Calculations on PtPdCu6 (P4/mmm) with r2SCAN yield a formation energy of -0.1 eV per atom. Calculations on Zn2Hg2SeS3 (#1) with r²SCAN+rVV10 yield a formation energy of -0.5 eV per atom.